{"formula": "tetragonal Ga4Nb2Ti(101) slab", "sg": "I4/mmm", "case": "12.6 Å thick", "xc": "PBEsol+DMFT", "largest paramagnetic-state d-shell local moment at long times [μB]": 0.191, "largest instantaneous d-electron local moment [μB]": 1.780, "quasiparticle mass renormalization": 1.168}
{"formula": "tetragonal Bi2Sr4Sb", "sg": "I-42d", "case": "neutral interstitial Sr, 28-atom cell, μi = μi(pure element)", "xc": "PET-MAD-S 1.6 (machine-learned potential)", "formation enthalpy [eV]": 0.00}
{"formula": "monoclinic AuRbSeS2(010) slab", "sg": "C2/c", "case": "12.4 Å thick", "xc": "r²SCAN+D4", "valence band maximum below the vacuum level [eV]": 4.62}
{"formula": "trigonal AlIn2PAs2(10-10) slab", "sg": "P-3m1", "case": "13.4 Å thick", "xc": "rev-vdW-DF2", "density of states N(E) averaged over approximately EF ± 0.2 eV [states/eV per atom]": 0.272}